Compound & Symmetry & Functional & Remark & Energy of mixing from Sc4GaN5 and Sc4AlN5 in the R-3m structure [meV/atom] \\
\hline
Sc8AlGaN10 & R-3m & DFT (PBE) & doubtful: the cell and its end members may not have kept one structure & 0.806 \\